Computed values

- CrSn$_{2}$V$_{3}$P$_{6}$O$_{24}$ (space group P1): r2SCAN+U B/G 1.19, longitudinal wave speed c$_{L}$ 5.61 km/s, v$_{t}$ 3.53 km/s, mean sound velocity v$_{m}$ 3.89 km/s, T$_{D}$ 496 K, minimum lattice thermal conductivity κ$_{min}$ 1.3 W/m·K
- Sc14HfNb (space group Amm2): r²SCAN theoretical E$_{gap}$ with SO coupling 0.00 eV
- Ga$_{4}$Ir$_{3}$Co (space group I4/mmm), 193Ir Mössbauer spectroscopy: r²SCAN average isomer shift relative to Ir metal -0.85 mm/s
- TiNaSbO$_{5}$ (space group C2/c): r2SCAN+SOC hole-band spin splitting 0.00 meV, coefficient α of the SOC-induced valence-band spin splitting 0.00 eV Å, conduction-band spin splitting 0.00 meV, linear spin-splitting coefficient of the conduction band 0.00 eV Å
- AlZnPtCo (space group F$\bar{4}$3m): r²SCAN density of electronic states at ε$_{F}$ 0.21 per eV per atom
- RhNiV$_{2}$ (space group P4/mmm): r²SCAN 450 nm reflectance 61 %, 550 nm reflectance 65 %, 633 nm reflectance 67 %, 650 nm reflectance 67 %
- NbTlCsBr$_{6}$ (space group C2/c): r2SCAN+rVV10 average Bader volume of Cs 40.6 Å3, average Bader volume of Tl 34.4 Å3, average Bader volume of Nb 13.4 Å3, average Bader volume of Br 38.7 Å3
- AlRhFeTi (space group F$\bar{4}$3m), 57Fe Mössbauer spectroscopy: r²SCAN Fe Mössbauer isomer shift with respect to α-iron 0.20 mm/s, quadrupole splitting ΔE$_{Q}$ of Fe 0.00 mm/s
- Pd$_{2}$Sr$_{2}$Sb$_{3}$ (space group Cmcm): r2SCAN+rVV10 plasma energy ħω_p 2.75 eV, v$_{F}$,rms 4.94 ×10⁵ m/s, product of electrical resistivity ρ and carrier mean free path λ 33.8 ×10⁻¹⁶ Ω m², lowest plasma frequency ω$_{p}$ 1.77 eV, maximum plasma frequency 3.41 eV, resistivity × MFP along the best axis 23.0 ×10⁻¹⁶ Ω m²
- Ra2ScIrO6 (space group Fm-3m): r²SCAN density of electronic states at ε$_{F}$ 0.28 per eV per atom
- Mn$_{2}$CuAc$_{3}$O$_{9}$ (space group P$\bar{3}$m1): r2SCAN+U Cu 3d contribution to N(E$_{F}$) in states per eV per Cu atom 0.36, Mn 3d contribution to N(E$_{F}$) in states per eV per Mn atom 0.099, Ac 6d contribution to N(E$_{F}$) in states per eV per Ac atom 0.001, Ac 5f contribution to N(E$_{F}$) in states per eV per Ac atom 0.00, O 2p contribution to N(E$_{F}$) in states per eV per O atom 0.028
- Ir$_{7}$Hf$_{3}$Si$_{4}$ (space group C2/m): r²SCAN interband ε$_{2}$ at 0.5 eV 46, interband ε$_{2}$ at 0.75 eV 24, interband ε$_{2}$ at 1 eV 25, interband ε$_{2}$ at 1.25 eV 24, interband ε$_{2}$ at 1.5 eV 22, interband ε$_{2}$ at 2 eV 19
- Zr$_{6}$FeCl$_{14}$ (space group Cmce): HSE theoretical E$_{g}$ (direct) 2.32 eV, theoretical E$_{gap}$ with SO coupling 2.28 eV
- MoMgRa$_{2}$O$_{6}$ (space group Fm$\bar{3}$m): r²SCAN formation enthalpy -2.8 eV atom⁻¹
- PtNiVNb (space group Pmmm): r²SCAN nearest-neighbour Nb–V distance 2.66 Å, nearest-neighbour Ni–Pt distance 2.66 Å
- RuFeHfSc (space group P4mm): r²SCAN slope of ln(magnetic moment) vs. ln(volume) 2.16, bulk modulus B 127 GPa